DFT results

formula	case	method	remark	result
beta-silicon nitride	germanium-on-silicon substitution (Ge_Si), charge -2, atom: Ge with 3 N at 1.94 to 2.01 Å, part of the defect	r2SCAN ΔSCF	such values missed their lab check	Ge 2p binding energy minus that of germanium substituting for silicon in charge state 0 -2.76 eV; initial-state Ge 2p binding-energy shift with respect to the Ge_Si defect with charge 0 -2.66 eV; core-hole screening contribution to the Ge 2p binding-energy shift with respect to substitutional Ge_Si with charge 0 -0.10 eV
IrAl(001)/PbTiO3(001)/IrAl(001) capacitor (P4mm film, Ir-terminated electrodes) under short-circuit boundary conditions	16 cation planes thick, ending in TiO2 below and PbO above, CsCl-type IrAl strained to fit the film, abrupt single-domain model, polarized toward the top interface, planes counted from the interface that the polarization points away from	r2SCAN+rVV10	not checked against measurements; the electrode is strained by up to 8.3%	mean QTAIM charge of the cations in cation plane 1 2.23 e; mean QTAIM charge of the cations in cation plane 2 1.43 e; mean QTAIM charge of the cations in cation plane 3 2.28 e; mean QTAIM charge of the cations in cation plane 4 1.43 e; mean QTAIM charge of the cations in cation plane 5 2.29 e; mean QTAIM charge of the cations in cation plane 6 1.43 e
short-circuited Al(001)/wurtzite AlN(0001)/Al(001) capacitor	8 cation layers, fcc aluminum pseudomorphic to the film, single ferroelectric domain, abrupt junctions	PBEsol with a finer k-mesh on r2SCAN+rVV10 geometries	the same calculation in HSE06 missed its lab check; an electrode reconstructed	φBn at the interface where P points from the electrode into the film 1.86 eV; electron barrier height for polarization directed toward the interface 1.88 eV; Φp (P pointing away from the interface) 2.37 eV; hole injection barrier at the electrode to which the polarization points 2.34 eV
amorphous In-Ga-Zn-O (In:Ga:Zn = 10:1:1)	O atom (bonded to 2 In and 1 Ga; 2.94 Å from the defect) at an O vacancy (charge 0; the missing O was bonded to 3 In; nearest metals In at 1.4 Å, In at 2.1 Å, In at 2.2 Å, In at 3.2 Å and In at 3.6 Å)	r²SCAN	not checked against measurements; a learned potential made the glass; with the core hole its sign may differ	initial-state O 1s core-level shift (CLS) from the mean O binding energy in the defect-free film 0.26 eV; O 1s binding energy shift in the initial-state approximation, relative to the same atom without the defect 0.22 eV
vacancy-compensated Gd-doped Hf0.5Zr0.5O2 in the antipolar Pbca structure, 6.25% Gd on cation sites, 1.56% V_O on O sites	Hf15Zr15Gd2O63 SQS supercell, one configuration, matched to the polar phase's (001) plane at +1% biaxial strain, own lowest-energy orientation	HSE06 on r2SCAN+rVV10 geometries	not checked against measurements; 4f levels left out	ΔE_HOMO relative to the polar Pca2_1 film, aligned at the anions -0.09 eV; CBM relative to the polar Pca21 film's CBM, anion-aligned 0.10 eV
4H-SiC(0001) slab whose top-layer Si atoms are each capped with a single H	etch step (*C)3SiH + HCl(g) → (*C)2SiHCl + *CH (HCl breaking the Si-C back bond), in-plane cell area of 0.98 nm²	r2SCAN+rVV10	this method missed its lab check on barriers; on the hexagonally stacked one of this polytype's two terraces	Ea (from the adsorbed state) 2.67 eV; ΔE‡ measured from the separated reactants 2.55 eV; Ea,rev 1.45 eV; overall forward barrier (maximum energy rise between any two states in reaction order) 2.67 eV
bare Mo(110)	reaction ZnEt2 → C4H9Zn* + H* (by C-H scission; ZnEt2 = diethylzinc), 1.12 nm² cell	optB88-vdW//r2SCAN+rVV10	r2SCAN+rVV10 missed its lab check on barriers	activation barrier relative to the adsorbed state 0.28 eV; transition-state energy referenced to the reactants at infinite separation -1.40 eV
Ir(C2H4)Cp adsorbed on Si-terminated IrSi(011) (axes b < a < c)	-	rev-vdW-DF2	-	net QTAIM charge on the adsorbate 0.01 e; ΔΦ upon adsorption (1 adsorbate per 1.57 nm²) -1.07 eV; highest harmonic vibrational frequency of the adsorbate 3156 cm⁻¹
surface reaction chd(ads) → cyclo[CH2CHCHCHCHCH](ads) + H(ads) on Co(0001)	chd: 1,3-cyclohexadiene	RPBE//rev-vdW-DF2	-	forward activation barrier from the adsorbed reactant 0.25 eV; Ea,app (from the gas-phase reactant) 0.27 eV
SiO2 on polar Al0.25Ga0.75N surfaces	Si atom (bonded to 4 O at 1.59 to 1.64 Å; 6.0 Å into the amorphous SiO2 from the interface at the N face (000-1) of Al0.25Ga0.75N) in a stack	HSE06	one small model of the interface	q_Si (IAO, ground state) 1.85 e
hydroxylated monoclinic ZrO2(-111), with 4.5 bridging OH per nm²	surface Zr atom (bonded to 6 O, and to Cl of the adsorbate; 1.2 Å below the adsorbate-free surface's top heavy atom) beside reacted SiH2Cl2 (split into SiH2 (on O) and 2 × Cl (on Zr)), coverage 0.75 per nm²	r2SCAN on r2SCAN+rVV10 geometries	other products may be lower	Zr Bader charge (ground state) 2.64 e; Bader charge of Zr with the core hole (hole charge included) 2.67 e
gas-phase reaction AlMe2(OtBu) → AlMe2 + OtBu	-	a collision-limit estimate on r2SCAN-D4//PBE0-D3(BJ)	not checked against measurements	upper-bound log10 k(p→∞) at 200 °C, with k in s⁻¹ -32.3; upper-bound log10 k(p→∞) at 300 °C, with k in s⁻¹ -23.3; upper-bound log10 k(p→∞) at 400 °C, with k in s⁻¹ -17.0